Within r2SCAN, beta-lanthanum (non-spin-polarized) is found to have a formation enthalpy of 0.0 eV atom⁻¹.
A (001) slab of YRuSi (P4/nmm) was studied in RPBE, where its RPBE energy barrier for dissociative chemisorption of H2(g) equals 0.23 eV, its RPBE transition-state energy for H2 dissociation equals 0.23 eV and its final-state energy EFS for H2 dissociation (adjacent fragments, RPBE) equals -0.25 eV.
AuAl2 (C1) at Al richness 0.75 was studied in PBE surface energies in the Wulff construction, where its area fraction of the dominant facets equals 55.7 %.
Within r2SCAN, without spin-orbit coupling, ScInF6 (R-3) is found to have an electron effective mass m* of 0.72 m_0.
Within r2SCAN, V3Ge4Si2 (C222) (remark: the magnetic order is undecided) is found to have a net magnetization of 0.1 μ_B/atom.
A (01-18) slab of Li2Ca3Rh7 (R-3m) was studied in r2SCAN, where its E_vac − EF equals 3.4 eV.
Within r2SCAN, Y2Zr3C4 (R-3m) is found to have a calculated band gap of 0.0 eV.
tetragonal scheelite BiVO4 (I41/a) was studied in r2SCAN+rVV10, where its volumetric mass density equals 7.13 g/cm3, its energy relative to the most stable decomposition products equals -74 meV/atom and its cohesive energy of the solid equals 5.32 eV atom⁻¹. Measurements on BiVO4 (pucherite, Pbcn) find a density of 6.57 g/cm³ (calculated from X-ray cell).
Within r2SCAN+rVV10, CaBe2Sb2 (P-3m1) is found to have a V/N of 22 Å^3/atom.
Ta2Co (I4/mcm) was studied in r2SCAN, where its formation enthalpy equals -0.2 eV atom⁻¹.
Within r2SCAN, magnesium-doped InP with a dopant concentration of 10^17 cm⁻³, grown at 600 °C and anion share 0.7 (remark: an upper limit) is found to have a log₁₀(compensating charge density/cm⁻³) of 12.
ReRh (Pmma) was studied in r2SCAN, where its V/N equals 14 Å^3/atom.
Within r2SCAN+rVV10, LiThSnSb (P4/nmm) is found to have a volumetric mass density of 7.80 g/cm3, an energy relative to the most stable decomposition products of -27 meV/atom, a cohesive energy of the solid of 4.35 eV atom⁻¹ and a DOS at the Fermi level of 0.15 per eV per atom.
Within r2SCAN+rVV10, Ca3LaBi3 (R3c) is found to have a volumetric mass density of 6.46 g/cm3, an energy relative to the most stable decomposition products of -19 meV/atom and a cohesive energy of the solid of 3.79 eV atom⁻¹.
PrPt6B2 (P6/mmm) was studied in r2SCAN, where its formation enthalpy equals -0.7 eV atom⁻¹.
Within QSGW, PbFCl-type CaHCl (P4/nmm) is found to have a calculated band gap of 7.2 eV.
Within PBE, LuB (Cmcm) is found to have a formation enthalpy of -0.4 eV atom⁻¹.
Within PBEsol, HfO2: the (−111) surface of monoclinic HfO2 with 2 F, 2 N, 1 O and 1 H added, structure 11a48f is found to have a relative energy (starting structure = 0) of -0.64 eV.
Within r2SCAN, a (100) slab of B19 MoIr is found to have an E_vac − EF of 4.8 eV.
Within PBEsol barriers and modes in the five-frequency model, iridium containing trace antimony at 800 °C under an applied +0.9 GPa (remark: positive pressure is hydrostatic tension) is found to have a log10 solute diff. coeff. (cm2/s) of -21.45.
Ni4CdAs2 (P4_2/mnm) was studied in r2SCAN, where its V/N equals 14 Å^3/atom.
Within the study of a defect (r2SCAN+rVV10, against HSE06's band edges), the H interstitial in Ta2NbCl7 (I4/mmm) is found to have a formation energy of the defect with the Fermi level at mid-gap, under growth conditions that favour it of 0.58 eV.
Within PBE, the (110) surface of L10 PtZn (P4/mmm) is found to have a surface formation energy of 1.5 J/m2.
antifluorite potassium sulfide was studied in HSE06, where its calculated band gap equals 3.3 eV.